{"compound": "TiPt2S2Se4", "space_group": "#12", "method": "HSE06+D3(BJ)", "formation energy [eV/atom]": -0.76}